ScMoC2 in R-3m, No. 166 / r2SCAN / mean Sc Bader volume: 8.8 Å3 / mean Mo Bader volume: 11.2 Å3 / mean C Bader volume: 12.2 Å3